Simulation summary

HSE06@PBE predicts that a two-dimensional (2D) nanosheet of In6TeSSe4 (uniaxial strain εyy = +0.8%, y in-plane and ⊥ shortest lattice vector) has a calculated smallest direct gap of 2.113 eV.
rVV10 gives GeBi2Ga2Te7 [P-3m1, no. 164] (remark: without LO-TO splitting) a highest zone-center phonon of 155 cm-1.
GGA-PBEsol gives Cs6ZnSnS6 [Cm, no. 8] a volume of 35.4 Å³/atom.
B3LYP predicts that InGa3TeSe3 [P3m1] has a calculated band gap of 0.92 eV.
GGA-PBE gives Li5VP2O9 [I4/mcm, no. 140] (ε_biax = +0.5% in the (100) plane) a magnetic moment of 0.12 μB/atom.
r²SCAN predicts that HfNi12Ga3 [P4/mmm, no. 123] (ε_biax = +2% in the (001) plane) has a magnetic moment of 0.15 μB/atom.
PET-OMAD-S (machine-learned potential) gives In2O3 [R-3c, no. 167] (keeping the Ti2O3 lattice) a lowest optical phonon at the zone centre (negative if imaginary) of 93.22 cm⁻¹.
GGA-PBE gives Hf2Co3Pt3B2 [P4mm, no. 99] a magnetic moment of 0.06 μB/atom.